Within DFT-LDA, Ti2Se2STe (P3m1) (pressurized to 8 GPa) is found to have a volume per atom of 19 A^3/atom. In2GaP3 (P3m1) was studied in GGA-PBE, where its volume per atom equals 25 A^3/atom.